First-principles data

According to r2SCAN, a (100)-oriented surface of CaSn2Te3 (Immm) (11.2 Å film) (remark: doubtful) has a surface energy σ of 0.41 J m-2.